Computed values

formula; space group; method; E_form [eV/atom]
AgCu6In5; P3m1; DFT-r2SCAN; 0.21